First-principles data

We ran r2SCAN on the (011) surface of SrZnGa (Imm2) and found that its γ_surf is 0.57 J/m^2.

We ran r2SCAN on FeAlSi (I4mm) and found that its V/N is 12.1 A^3/atom.

When Nb8Mo (Fmmm) is calculated with r²SCAN+rVV10, the formation energy is -0.03 eV/atom.

When SrCu(AsO4)F (P212121) is calculated with r²SCAN+U, the formation energy is -2.13 eV/atom.